* orthorhombic AuBr3K4 in Cmmm: r2SCAN+rVV10 B/G 2.00, longitudinal wave velocity 2.84 km/s, vt 1.56 km/s, vm 1.73 km/s, Debye temperature θD 158 K, theoretical minimum κL 0.31 W/m-K
* tetragonal Au8Ga4La in I4/mmm: DFT (r2SCAN) 400–700 nm absorption cross section per volume of a sphere in water in the small-particle limit 19 μm²/μm³, 700–1350 nm absorption cross section per volume of a sphere in water in the small-particle limit 2.9 μm²/μm³
* trigonal BiCdF6 in P-31c: hybrid DFT (HSE06) calculated lowest direct bandgap 1.05 eV, calculated Eg (with SOC) 0.93 eV
* monoclinic Cu2SiSr2 in C2/c: DFT (r2SCAN) B0 44 GPa
* monoclinic K2MnP2S6 in P2_1/c: r2SCAN+rVV10 Vzz(K) -1.10 ×10²¹ V/m², (Vxx − Vyy)/Vzz at the K site 0.31, size of the K NMR quadrupolar coupling CQ 1.61 MHz, highest-frequency K NQR line 0.816 MHz, Vzz(Mn) 1.97 ×10²¹ V/m², (Vxx − Vyy)/Vzz at the Mn site 0.16
* LiVO2 in C2/m: r2SCAN+U Vzz(Li) 0.033 ×10²¹ V/m², (Vxx − Vyy)/Vzz at the Li site 0.11, size of the Li NMR quadrupolar coupling CQ 0.032 MHz, highest-frequency Li NQR line 0.016 MHz, Vzz(V) 6.24 ×10²¹ V/m², (Vxx − Vyy)/Vzz at the V site 0.84
* beta-molybdenum ditelluride: r2SCAN+rVV10 average Bader charge of Mo 0.65 e, average Bader charge of Te -0.32 e
* monoclinic BaCaO6SrW in Cm: DFT (r2SCAN) electron DOS mass mde 1.9 m_0, electron effective density of states (Nc) at 300 K 6.4e+19 per cm³, splitting between the lowest and second-lowest conduction bands 0.69 eV, effective mass of a hole (m*h) 3.8 m_0, hole DOS mass mdh 7.1 m_0, effective density of states for holes at T = 300 K 4.7e+20 per cm³
* monoclinic ordered Bi2Te1.5Se1.5 in Cm: r2SCAN+rVV10 average Bader volume per Bi atom 25.6 Å^3, average Bader volume per Te atom 40.7 Å^3, average Bader volume per Se atom 32.1 Å^3
* monoclinic Au2Pd2Ta in C2/m: DFT (r2SCAN) size of the Pd NMR quadrupolar coupling CQ 68.5 MHz, highest-frequency Pd NQR line 20.2 MHz
* monoclinic AgBi3O6 in P2/m: DFT (r2SCAN) hull distance 49 meV/atom, atomization energy per atom 3.64 eV atom⁻¹, theoretical density 9.01 g/cc, ΔEf with SOC -0.825 eV atom⁻¹
* monoclinic Ti5Zn2 in C2/m: DFT (r2SCAN) nearest-neighbour Ti–Zn distance 2.68 Å
* triclinic C22H24Eu2O16 in P-1: r2SCAN+rVV10 average Bader charge of Eu 2.23 e, average Bader charge of H 0.25 e, average Bader charge of C 0.45 e, average Bader charge of O -1.27 e
* rhombohedral HINpTe in R3m: r2SCAN+rVV10 volume per atom 26 Å3/atom
* trigonal EuGeO6Ru in P312: DFT (r2SCAN) size of the Ru NMR quadrupolar coupling CQ 20.0 MHz, highest-frequency Ru NQR line 5.77 MHz, Vzz(O) -5.79 ×10²¹ V/m², (Vxx − Vyy)/Vzz at the O site 0.88, size of the O NMR quadrupolar coupling CQ 3.58 MHz, highest-frequency O NQR line 0.967 MHz
* monoclinic Se3V2 in C2/m: r2SCAN+rVV10 in-plane effective electron mass m*e,∥ 1.3 m_0, electron DOS mass mde 2.8 m_0, electron effective density of states (Nc) at 300 K 1.2e+20 per cm³, spacing of the two lowest conduction bands in the spin channel of the CBM 0.10 eV, effective mass of a hole (m*h) 2.9 m_0, in-plane effective mass of holes 2.6 m_0
* triclinic CrO4Zr in P1: r2SCAN+U hole mass along an axis tilted 19° from [1−10] 4.8 m_0, hole mass along an axis tilted 20° from [110] 9.5 m_0, valence-band hole effective mass at an angle of 10° to the reciprocal axis c* 35 m_0
* monoclinic Br3CTh2 in C2/m: r2SCAN+rVV10 average Bader charge of Th 2.07 e, average Bader charge of C -2.00 e, average Bader charge of Br -0.71 e
* hexagonal K3SSe2 in P-62m: r2SCAN+rVV10 shifted to the HSE06 gap long-wavelength refractive index 1.88, electronic contribution to the dielectric constant 3.54, real refractive index (589 nm) 1.96, long-wavelength birefringence 0.370, 589 nm birefringence 0.434, optical absorption edge at 1 μm⁻¹ (direct transitions only) 4.23 eV
* orthorhombic SeZr3 in Pnma: DFT (r2SCAN) number of 4d electrons per zirconium atom in filled states 3.2, EF-referenced center of mass of the occupied Zr 4d partial DOS -1.68 eV, number of 4p electrons per selenium atom in filled states 4.3, EF-referenced center of mass of the occupied Se 4p partial DOS -5.74 eV
* tetragonal AgIn2Nb in P4/mmm: DFT (r2SCAN) imaginary part of the interband dielectric function at 3 eV 15, imaginary part of the interband dielectric function at 5 eV 14
* monoclinic Au2Ga2Pd in C2/m: DFT (r2SCAN) C11 112 GPa, C12 110 GPa, C13 105 GPa, C22 142 GPa, C23 117 GPa, C33 150 GPa
* trigonal As2BaLaPt2 in P-3m1: DFT (r2SCAN) g(EF) 0.22 per eV per atom
* monoclinic Ba2In2MgP4 in C2/m: r2SCAN+rVV10 C46 8.1 GPa